Compound  System  Functional  Remark  Result
Nb(110) with 0.8 F per nm² on its terrace  etch step *NbF2 + *F → NbF3(g) (the Nb is an adatom, and takes F from the terrace), 1.23 nm² cell  rev-vdW-DF2//r2SCAN+rVV10  not checked against measurements  reaction energy with the products still adsorbed 0.52 eV
low quartz (silicon(IV) oxide)  V_Si, charge -1, spin 1/2, about C1 symmetry, nucleus: O with 1 O at 1.44 Å and 1 Si at 1.74 Å, part of the defect, 2.92 Å from the atom with the most spin  r2SCAN on HSE06 geometries  this charge is never the stable one; in a test radical the isotropic part was over 25% off the all-electron value  isotropic hyperfine parameter a for ¹⁷O -4.36 MHz; ¹⁷O axial hyperfine parameter b with A∥ = a + 2b -7.22 MHz